Crystal; Symmetry; System; Method; Seebeck coefficient with 10²¹ holes per cm³ at 600 K, with scattering in proportion to the density of states [μV/K]
Au2InGaO4; P-3m1; temperature: 600, bands: hse06, doping: 21; Boltzmann transport with scattering in proportion to the density of states (r2SCAN's bands fitted to HSE06's, with spin-orbit coupling); 103
orthorhombic ordered Cd0.8Zn0.2S; No. 36; temperature: 600, bands: hse06, doping: 21; Boltzmann transport with scattering in proportion to the density of states (r2SCAN's bands fitted to HSE06's, with spin-orbit coupling); 78
rhombohedral ordered Cd0.8Zn0.2Te; No. 160; temperature: 600, bands: hse06, doping: 21; Boltzmann transport with scattering in proportion to the density of states (r2SCAN's bands fitted to HSE06's, without spin-orbit coupling); 51.7
rock-salt CdS; -; -; Boltzmann transport with scattering in proportion to the density of states (r2SCAN's bands fitted to HSE06's, with spin-orbit coupling); 201